compound & system & theory & remark & result \\
\hline
In$_{2}$O$_{3}$ (cubic, Ia-3) with a substitutional Br content of 9.5×10²⁰/cm³ (2.08% of O lattice sites) & periodic charge-neutral doping, pristine r2SCAN lattice constants, SOC not included & LAK on r2SCAN geometries & not checked against measurements & E$_{F}$ − E$_{C}$ (rigid-band approximation, undoped host at the same electron concentration) 1.172 eV; density of states at E$_{F}$ with the host bands unperturbed and E$_{F}$ shifted to give the same electron concentration 1.6e+21 per eV per cm³ \\
rutile GeO2 (P42/mnm) with Sb on 2.08% of the Ge sites (7.5×10²⁰ cm⁻³) & periodic array of neutral dopants, at the undoped r2SCAN lattice, no spin-orbit coupling & r2SCAN & not checked against measurements & Fermi level position with respect to the conduction band edge (E$_{F}$ − E$_{c}$) 0.877 eV \\
Sn-doped InSb (F-43m, 2.3×10²⁰ cm⁻³, 1.56% of In sites substituted) & non-SOC calculation, ordered array of charge-neutral dopants, undoped r2SCAN+rVV10 cell parameters & TASK on r2SCAN geometries & not checked against measurements; the sampled k-points may miss some valleys & height of the Fermi level above the conduction band bottom in the undoped crystal with the same free-electron density and a uniform neutralising background 0.898 eV \\
SnO$_{2}$:I (P42/mnm, 2.08% of the O sublattice, [I] = 1.1×10²¹ cm⁻³) & neutral-dopant supercell, cell held at the pristine r2SCAN lattice, mirror-only site symmetry, spin-orbit coupling omitted & TASK on r2SCAN geometries & not checked against measurements; another form is close in energy, and other methods may prefer it & E$_{F}$ − E$_{C}$ (rigid-band approximation, undoped host at the same electron concentration) 1.210 eV; density of states at E$_{F}$ with the host bands unperturbed and E$_{F}$ shifted to give the same electron concentration 1.8e+21 per eV per cm³ \\
Al_Cd-doped wurtzite CdS (P63mc, 1.39% of Cd sites, 2.8×10²⁰ cm⁻³) & non-SOC calculation, ordered array of charge-neutral dopants, undoped r2SCAN+rVV10 cell parameters & LAK on r2SCAN geometries & not checked against measurements & height of the Fermi level above the conduction band bottom in the undoped crystal with the same free-electron density and a uniform neutralising background 0.625 eV \\
cubic ZnS (F-43m) with a 6.25% Br fraction on the S sublattice (1.6×10²¹ cm⁻³) & periodic charge-neutral doping, pristine r2SCAN lattice constants, SOC not included & TASK on r2SCAN geometries & not checked against measurements; the sampled k-points may miss some valleys & height of the Fermi level above the conduction band bottom in the undoped crystal with the same free-electron density and a uniform neutralising background 0.990 eV \\
wurtzite-structure CdSe (P6₃mc) with an Al concentration of 1.1×10²¹ cm⁻³, i.e. 6.25% of the Cd replaced & non-SOC calculation, ordered array of charge-neutral dopants, undoped r2SCAN+rVV10 cell parameters & LAK on r2SCAN geometries & not checked against measurements & E$_{F}$ − E$_{C}$ (rigid-band approximation, undoped host at the same electron concentration) 1.420 eV; density of states at E$_{F}$ with the host bands unperturbed and E$_{F}$ shifted to give the same electron concentration 2.1e+21 per eV per cm³ \\
heavily chlorine-doped ZnSe (F-43m, 1.4×10²¹ dopant atoms/cm³ on 6.25% of the selenium sites) & periodic charge-neutral doping, pristine r2SCAN lattice constants, SOC not included & HSE06 on r2SCAN geometries & not checked against measurements; the sampled k-points may miss some valleys & height of the Fermi level above the conduction band bottom in the undoped crystal with the same free-electron density and a uniform neutralising background 1.482 eV \\
heavily tin-doped BP (F-43m, 1.3×10²¹ dopant atoms/cm³ on 3.12% of the boron sites) & periodic charge-neutral doping, pristine r2SCAN lattice constants, SOC not included & TASK on r2SCAN geometries & not checked against measurements & Fermi level position with respect to the conduction band edge (E$_{F}$ − E$_{c}$) 0.283 eV \\
heavily carbon-doped BAs (F-43m, 2.3×10²¹ dopant atoms/cm³ on 6.25% of the boron sites) & periodic charge-neutral doping, pristine r2SCAN lattice constants, SOC not included & HSE06 on r2SCAN geometries & not checked against measurements & height of the Fermi level above the conduction band bottom in the undoped crystal with the same free-electron density and a uniform neutralising background 0.459 eV \\
BP (F-43m) with Te on 6.25% of the P sites (2.7×10²¹ cm⁻³) & periodic array of neutral dopants, at the undoped r2SCAN lattice, no spin-orbit coupling & TASK on r2SCAN geometries & not checked against measurements & Fermi level position with respect to the conduction band edge (E$_{F}$ − E$_{c}$) 0.502 eV \\
In$_{2}$O$_{3}$ (cubic, Ia-3) with a substitutional Te content of 9.5×10²⁰/cm³ (3.12% of In lattice sites) & neutral dopant in a periodic supercell, site coordinated by 6 O, undoped r2SCAN lattice parameters, site symmetry 3, without SOC & HSE06 on r2SCAN geometries & not checked against measurements; another form is close in energy, and other methods may prefer it & Fermi level position with respect to the conduction band edge (E$_{F}$ − E$_{c}$) 0.966 eV \\
MgZnO2 (Pmc21) with Ce on 12.5% of the Mg sites (2.6×10²¹ cm⁻³) & ordered alloy, periodic array of neutral dopants, at the undoped r2SCAN lattice, no spin-orbit coupling & TASK on r2SCAN geometries & not checked against measurements; the Fermi level is uncertain & Fermi level position with respect to the conduction band edge (E$_{F}$ − E$_{c}$) 1.295 eV \\
Y-substituted cubic SrTiO$_{3}$ (Pm-3m) ([Y] = 6.2×10²⁰ cm⁻³, 3.7% of Sr sites) & periodic charge-neutral doping, pristine r2SCAN lattice constants, SOC not included & TASK on r2SCAN geometries & not checked against measurements; forms that distort the whole host were lower & E$_{F}$ − E$_{C}$ (rigid-band approximation, undoped host at the same electron concentration) 0.102 eV; density of states at E$_{F}$ with the host bands unperturbed and E$_{F}$ shifted to give the same electron concentration 1e+22 per eV per cm³ \\
InN:Si (P6_3mc, N_Si = 4.5×10²⁰ cm⁻³, substitutional on 1.39% of the In sublattice) & periodic charge-neutral doping, pristine r2SCAN lattice constants, SOC not included & r2SCAN & not checked against measurements & E$_{F}$ − E$_{C}$ (rigid-band approximation, undoped host at the same electron concentration) 1.253 eV; density of states at E$_{F}$ with the host bands unperturbed and E$_{F}$ shifted to give the same electron concentration 1.1e+21 per eV per cm³ \\
In$_{2}$O$_{3}$ (cubic, Ia-3) with a substitutional Ce content of 9.5×10²⁰/cm³ (3.12% of In lattice sites) & neutral dopant in a periodic supercell, site coordinated by 6 O, undoped r2SCAN lattice parameters, site symmetry 2, without SOC & r2SCAN & not checked against measurements; another form is close in energy, and other methods may prefer it; dopant states pin the Fermi level, so the carrier count is an estimate & Fermi level position with respect to the conduction band edge (E$_{F}$ − E$_{c}$) 0.749 eV \\